Calculated properties

HSE06 predicts that LaZn3Si (space group Fmm2, No. 42) has a DOS within ~0.4 eV of EF of 0.219 states/eV per atom.

r²SCAN-L gives Nb6Pt3CuNi2 (space group C2/m) (at 20 GPa) a DOS within ~0.4 eV of EF of 0.622 states/eV per atom.